When Pu4Cl5F4 (I4/m, No. 87) is calculated with r2SCAN, the formation energy is -3.1 eV/atom.

When Sr3OS2 (C2/c, No. 15) is calculated with r2SCAN, the formation energy is -2.5 eV/atom.

When Ti2IrAu (P4/mmm, No. 123) is calculated with r2SCAN, the formation energy is -0.7 eV/atom.

When CmCO (C2/m) is calculated with r2SCAN, the formation energy is -2.0 eV/atom.

When ZrTi5Zn6 (Immm) is calculated with r2SCAN, the formation energy is -0.2 eV/atom.

We ran r2SCAN+rVV10 on K5PdO2I (P4/mmm, No. 123) and found that its formation energy is -1.2 eV/atom.

We ran r2SCAN on V2Fe3Al (Cmmm, No. 65) and found that its formation energy is -0.1 eV/atom.

We ran r2SCAN+rVV10 on RbKPdAs (Ama2, No. 40) and found that its formation energy is -0.5 eV/atom.

When C20H17NO8S2 (P1) is calculated with r2SCAN+rVV10, the formation energy is -0.2 eV/atom.

When CoRhAs2 (P2_1/m, No. 11) is calculated with r2SCAN, the formation energy is -0.4 eV/atom.

When LuPdAl (P-62m, No. 189) is calculated with r2SCAN, the formation energy is -0.9 eV/atom.

When Co3Sb5As (P2/m) is calculated with r2SCAN, the formation energy is -0.1 eV/atom.

We ran r2SCAN on Sr9Sn3N2 (P-3m1) and found that its formation energy is -0.8 eV/atom.

When SrLaAuTe3 (P2_1/m, No. 11) is calculated with r2SCAN+rVV10, the formation energy is -1.4 eV/atom.

When Cs2KCd2Br7 (I4/mmm, No. 139) is calculated with r2SCAN+rVV10, the formation energy is -1.5 eV/atom.

We ran r2SCAN+rVV10 on BaCaSnSb2 (Cmc21) and found that its formation energy is -0.9 eV/atom.